gaseous IrH(acac)(OH) (acac: acetylacetonate) was studied in ωB97M-V//ωB97X-D3(BJ), where its multiplicity of the most stable spin state equals 1. the reaction MoH2Cp2* → MoHCp2* + H* on Mo(110) precovered with 11.4 NH per nm² (1.75 nm² cell) was studied in rev-vdW-DF2 (remark: this method missed its lab check on clean surfaces' barriers), where its transition-state energy referenced to the vapor-phase reactant equals 1.01 eV. Within ωB97X-D3(BJ), gaseous Nb(NtBu)Br3⁺ (doublet, cation of: tribromo(tert-butylimido)niobium) is found to have a maximum Br–Nb–N valence angle of 107 degrees. Hf0.5Zr0.5O2 (polar orthorhombic Pca2₁) doped with Sc on 12.5% of the cation sublattice and charge-balanced by vacancies on 3.12% of O sites (stress-free, one quasi-random Hf14Zr14Sc4O62 cell, single domain, axis 1 the long one and 3 along the polarization as counted from fluorite) was studied in hybrid DFT (HSE06) (remark: not checked against measurements), where its piezoelectric strain constant d31 equals 0.0 pm/V, its piezoelectric strain constant d32 equals -3.0 pm/V, its piezoelectric strain constant d15 equals -0.8 pm/V and its piezoelectric strain constant d24 equals 8.6 pm/V. Within scalar-relativistic r2SCAN, an isolated neutral Sc–Co atom pair (lowest electronic state found, classical scattering by the repulsive part of the potential, Sc striking Co at rest, by laboratory energy) (remark: not checked against measurements) is found to have a S_n(E = 176 eV) of 247 eV Å², a S_n(E = 529 eV) of 464 eV Å², a S_n(E = 1763 eV) of 858 eV Å² and a S_n(E = 5288 eV) of 1290 eV Å². Within r2SCAN+rVV10, the reaction SiH3CH3(g) → SiH2CH3* + H* (dissociative adsorption) at two neighbouring rebonded atoms at a step's foot (bare Si and bare Si) on H-covered Si(001)-(2×1) with rebonded SB step edges, apart from the reacting sites (4.73 nm² cell) (remark: the saddle may be that of another motion) is found to have a transition-state interatomic distance of the Si–Si bond made in the reaction of 3.38 Å, a transition-state interatomic distance of the H–Si bond made in the reaction of 1.76 Å, a transition-state interatomic distance of the Si–H bond broken in the reaction of 1.61 Å and a lower bound on ν‡ (imaginary mode, absolute value) of 51 cm-1. Within RPBE//r2SCAN+rVV10, the removal of one surface atom as H2O(g) on initially bare bixbyite In2O3(111), after adsorbing 1.7 HF per nm² (1.78 nm² cell) (remark: not checked against measurements; an upper bound) is found to have an E_removal (easiest site found, any ligands from the surface) of 1.88 eV. N-site F in wurtzite GaN (net spin 1 μB at charge +1 and 0 μB at charge 0) was studied in HISS (remark: one charge is never the lowest (negative U); such values missed their lab check), where its structural relaxation energy of the q = +1 state from the atomic positions of the q = 0 state equals 1.40 eV, its S (q = +1, from the q = 0 geometry) equals 69, its effective phonon energy at charge +1, +1/0 configuration coordinate equals 19 meV, its structural relaxation energy of the q = 0 state from the atomic positions of the q = +1 state equals 1.10 eV, its S (q = 0, from the q = +1 geometry) equals 41 and its effective phonon energy at charge 0, +1/0 configuration coordinate equals 24 meV. the gas-phase reaction C6H5NH2 + Si(OH)3(Si(OH)3) → SiH(OH)3 + Si(OH)3(NHC6H5) (second reactant: a molecular model of an oxygen vacancy, which is an Si-Si bond; surface modeled: silica) was studied in CCSD(T)//ωB97X-D3(BJ) (remark: not checked against measurements), where its molar reaction enthalpy Δ_rH at T = 298 K equals -100.1 kJ mol⁻¹. the short-circuited Al(111)/Pca2_1-Hf0.5Zr0.5O2(001)/Al(111) heterostructure (8 cation planes thick, ordered alloy, fcc Al strained to fit the film, abrupt single-domain model, polarization counted from cubic fluorite) was studied in TASK on r2SCAN+rVV10 geometries (remark: the same calculation in r2SCAN+rVV10 missed its lab check; the electrode is strained by up to 6.9%; includes any change in the interface's bonding), where its change in electron barrier height on polarisation reversal (pointing away from the electrode minus towards it) equals -0.08 eV. Within hybrid DFT (HSE06), H hopping between interstitial positions in zinc-blende ZnS (No. 216) (path: the lowest for long-range travel, charge +1) (remark: not checked against measurements) is found to have a lowest eigenvalue of the saddle-point elastic dipole tensor relative to the orientation-averaged ground state (positive for lattice expansion) of -6.6 eV, a ΔP_2 (ΔP_1 ≤ ΔP_2 ≤ ΔP_3), principal values of the saddle-point elastic dipole minus the orientation-averaged ground-state dipole, positive = expansive of -0.8 eV and a ΔP_max, largest principal elastic dipole of the transition state after subtracting the orientation-averaged ground-state dipole (positive for dilatation of the crystal) of -0.8 eV. The reaction O-InMe2* + NH2 → O-InMe(CH2)* + NH3 (hydrogen abstraction by a radical; following O-H* + InMe3 → O-InMe2* + CH4; the grafted In is bonded to one O and one OH of the surface) on hydroxylated α-cristobalite SiO2(101) (single silanols, 4.9 OH/nm²) (1.63 nm² cell) was studied in transition-state theory on HSE06-D3(BJ)//r2SCAN+rVV10 (remark: not checked against measurements; depends by tenths of an eV on whether the radical is hydrogen-bonded; depends on whether the radical takes a hydrogen bond), where its log10(k_f/s⁻¹) at 300 °C starting from the adsorbed pre-reaction complex equals 9.0. Within r2SCAN+rVV10, calcium- and silicon-codoped wurtzite AlN, with 8.33% and 8.33% of cation sites occupied, respectively ((0001) film at +2% biaxial strain, one quasi-random Al40Ca4Si4N48 cell) (remark: not checked against measurements) is found to have a c-axis longitudinal acoustic velocity with piezoelectric stiffening of 10.12 km/s. Within a collision-limit estimate on ωB97M(2)//PBE0-D3(BJ), the gas-phase reaction InH2(OMe) → InH2 + OMe (remark: not checked against measurements) is found to have a log10 of an upper bound on the high-pressure rate constant in s⁻¹ at 200 °C of -18.8, a log10 of an upper bound on the high-pressure rate constant in s⁻¹ at 300 °C of -12.5 and a log10 of an upper bound on the high-pressure rate constant in s⁻¹ at 400 °C of -8.0. An F atom (bonded to 2 W of the surface) of reacted MoF6 (split into F4Mo (on W) and 2 × F (on W)) on uncovered (110) face of tungsten (coverage 0.88 per nm²) was studied in r2SCAN+rVV10 (remark: other products may be lower), where its shortest F(adsorbate)–W(surface) bond length equals 2.10 Å, its max. F-W bond length (adsorbate-substrate) equals 2.13 Å and its height relative to the topmost heavy atom of the surface before adsorption equals 1.6 Å. Within r2SCAN with semicore states, an In atom (bonded to 6 O at 2.10 to 2.44 Å) in amorphous In-Ga-Zn oxide (In:Ga:Zn = 3:1:1) (defect-free, quenched sample 3) (remark: such values missed their lab check, which had only other elements; a learned potential made the glass) is found to have a quadrupole coupling constant C_Q of ¹¹⁵In of -294 MHz. A free-standing 1.98 nm thick (110) film of CuAl2 (I4/mcm) (19 atomic layers, both faces Al-terminated and cut 0.77 Å above the next Cu layer) was studied in PBEsol on rescaled r2SCAN geometries (remark: not checked against measurements), where its per-atom excess energy E_exc vs. bulk (0 K, extra atoms vs. Cu metal) equals 0.105 eV atom⁻¹ and its excess energy per unit nominal surface area at 0 K with metallic copper as the reference for surplus atoms equals 1.15 J/m^2. Within DFT (r2SCAN), Zr on a lattice site in fcc Cu (remark: the same calculation in PBEsol missed its lab check) is found to have a trace of the relaxation volume tensor of 11.9 Å³, a slope of the defect formation energy versus biaxial strain in the (111) plane (tensile positive) of -155 meV/% and a dE_f/dε (uniaxial stress ∥ [100], tensile ε > 0) of -20 meV/%. oxygen vacancy point defect in non-crystalline Ga2O3 (32 sampled sites that can trap electrons, Fermi level at the conduction band minimum) was studied in hybrid DFT (HSE06) (remark: a learned potential made the glass; not checked against measurements), where its percentage of sites favoring the 0 charge state energetically equals 97 % and its percentage of sites favoring the +2 charge state energetically equals 3 %. A C atom (bonded to H, 2 C and La; one of 15 alike) of gaseous tris(cyclopentadienyl)lanthanum (LaCp3) (isolated molecule) was studied in PBEsol ΔSCF on r2SCAN+rVV10 geometries (remark: its lab check passed, but lacked some of these elements), where its C 1s core-electron binding energy (CEBE) relative to vacuum after calibration to a single measured line equals 289.72 eV and its ΔBE(C 1s) vs. gas-phase CH4 (reference C bonded to 4 H) equals -1.12 eV. Interstitial Na in rutile TiO2 (No. 136) (in the growth that favours it most, with chemical potentials relative to the elements of -1.44 eV for Na) was studied in r2SCAN with HSE06 band edges + a polaron self-interaction correction (remark: a lower state may be missing; not checked against measurements), where its defect formation energy of the 0 charge state for E_F at the valence band edge equals 2.75 eV. Within PBE0-D3(BJ), gaseous [ZnMe(OiPr)]2 is found to have an interatomic distance between the central zinc atom and the carbon atom of the ligand of 1.932 Å, a shortest Zn-O distance, centre to ligand of 1.942 Å, a longest center-to-ligand Zn-O distance of 1.949 Å, an intrinsic atomic orbital charge on the central Zn of 1.33 e, a QTAIM charge on the central Zn of 1.06 e and a distance between the two central atoms of 2.962 Å. Within r2SCAN+rVV10, an F atom (bonded to Ti of the surface) of reacted HF (split into F (on Ti) and H (on Ti)) on bare TiN(100) (coverage 0.86 per nm²) (remark: other products may be lower) is found to have an adsorbate–substrate bond distance d(F–Ti) of 1.81 Å and a height relative to the topmost heavy atom of the surface before adsorption of 2.0 Å. The reaction Si-H + HCl → Si-Cl + H2 of one molecule with one Si-H bond in hydrogenated amorphous silicon carbonitride (a-SiCN:H, 39 at.% H, Si36N22C28H54 cell) (at one 1.49 Å bond picked as typical, with the attacked Si bonded to 1 H, 2 N and 1 C, and the leaving H to 1 Si, in the product) was studied in r2SCAN+rVV10 (remark: the glass is a bond-switching model), where its Si···Cl separation of the attacked centre and the guest molecule's Cl equals 2.09 Å. Within r2SCAN+rVV10//rev-vdW-DF2, Al3Zr(103) surface (No. 139) (outer planes as cut: Al/Zr/Al/Al at depths of 0.0/0.5/0.8/1.2 Å, axes: 4.0 × 4.0 × 17.3 Å) (remark: not checked against measurements) is found to have a work function φ of 4.29 eV. As measured, Al3Zr (phase not stated) has a work function of 3.31 eV (1400 K, approximate). Within rev-vdW-DF2//r2SCAN+rVV10, S-adsorbed Ir(111) (θ = 1.3 S/nm², initially adsorbate-free surface) (0.76 nm² cell) (remark: r2SCAN+rVV10 missed its lab check on level shifts) is found to have a φ of 5.57 eV and a ΔWF vs. unmodified surface of -0.20 eV. Within HSE06 on r2SCAN geometries, an O atom (bonded to 2 In, 1 Ga and 1 Zn; 3.93 Å from the defect) at an O vacancy holding one H (charge -1; as H on metal; the missing O was bonded to 2 In and 1 Zn; nearest metals Zn at 1.7 Å, In at 1.7 Å, In at 2.3 Å, Zn at 3.2 Å and In at 3.3 Å) in a-InGaZnO4 at a low density of 5.53 g/cm³ (remark: such values missed their lab check; a learned potential made the glass; metals trap two of the electrons, and in HSE06 such forms are almost never as stable as charge +1) is found to have a ¹⁷O QCC (C_Q) of 1.48 MHz. Within LAK on r2SCAN geometries, an In atom (bonded to 5 O; 3.69 Å from the defect) at interstitial H (charge -1; as H on metal; nearest metals Zn at 1.6 Å, Zn at 2.0 Å, Zn at 2.5 Å, Zn at 2.7 Å and Zn at 3.1 Å) in amorphous 1:1:4 indium-gallium-zinc oxide (remark: such values missed their lab check, which had only other elements; a learned potential made the glass; usually not the lowest form at this charge) is found to have a quadrupole coupling constant C_Q of ¹¹⁵In of -207 MHz. the CsCl-type NiAl(110) / Al-terminated θ-CuAl2(110) junction (listed from the bottom up, matched at 7:4 surface cells, strained by up to 2.6%, close-packed rows parallel) was studied in PBEsol + Landauer transport (remark: the same calculation in r2SCAN missed its lab check on sharp joins of pure metals; an idealized interface; may not be converged; a lower structure may exist), where its area-specific resistance equals 0.926 fΩ m², its average electron reflection probability R from the lower NiAl side equals 50.9 %, its mean electron reflection probability for incidence from the upper CuAl2 equals 42.9 % and its Landauer conductance per unit area equals 0.5064 ×10¹⁵ S/m². Within LAK on r2SCAN geometries, an O atom (neighbours Ga at 1.85 Å (which has 4 O), In at 2.03 Å (5 O), In at 2.08 Å (5 O); 3.81 Å from the defect) at interstitial H (charge -1; as H on metal; nearest metals Zn at 1.7 Å, In at 1.9 Å, Ga at 2.4 Å, Zn at 3.2 Å and In at 3.3 Å) in amorphous In-Ga-Zn oxide (In:Ga:Zn = 3:1:2) (remark: such values missed their lab check; a learned potential made the glass; usually not the lowest form at this charge) is found to have a ¹⁷O QCC (C_Q) of 3.88 MHz and an EFG asymmetry parameter η of 0.40. a free-standing (001) film of 6 cation layers cut from tetragonal (P42/nmc) ZrO2 (indexed on a 3.6 × 3.6 × 5.2 Å cell, in-plane lattice relaxed, with areas as cut, bare) was studied in one-shot HSE06 on r2SCAN+rVV10 orbitals and geometries (remark: not checked against measurements; the film left that phase as it relaxed, and what it became depends on the search; the k-mesh can miss a band edge), where its ionisation energy I (mean of top and bottom faces) equals 9.09 eV, its mean of the top- and bottom-surface EAs equals 3.43 eV and its calculated VBM–CBM gap (counting any surface states) equals 5.67 eV. V_O with 2 added F near the a-HfO2/a-InGaZn4O7 interface (0.9 Å into the amorphous InGaZn4O7 from interface 2) was studied in HISS (remark: one site in one model; not checked against measurements), where its binding energy of 2 F relative to free atoms (positive = bound), in charge state 0 before and after equals 9.68 eV and its binding energy of 2 F relative to free atoms (positive = bound), with the Fermi level at the conduction band minimum of amorphous InGaZn4O7 equals 9.68 eV.